Computed values

Task: estimate the r2SCAN result for an additional Cl atom in a-Ti₃₅Si₂₂N₄₃ (in one cell, at the most stable site, with nearby atoms Ti 2.51, Ti 2.56, Ti 2.70, Ti 3.05, Ti 3.09 Å away) (remark: a most stable site has a host atom moved to another place, and a lower one may have been missed; a learned potential made the glass).
Answer: Cl vibrational frequency (frozen host, lowest of three modes) 173 cm-1, ν_2 of Cl (fixed host, ν_1 ≤ ν_2 ≤ ν_3) 192 cm-1 and ν_max of the three Cl modes (host fixed) 247 cm-1